[r2SCAN meta-GGA] a-InGaZnO4, Zn atom (bonded to 5 O; 3.84 Å from the defect) at an O vacancy (charge +2; the missing O was bonded to 3 In and 1 Ga; nearest metals Ga at 2.1 Å, In at 2.3 Å, In at 2.4 Å, In at 2.5 Å and Zn at 3.1 Å) (remark: such values missed their lab check; a learned potential made the glass; includes a lasting rearrangement of the glass): C_Q (e²qQ/h) of ⁶⁷Zn = 25.1 MHz, electric field gradient asymmetry parameter = 0.63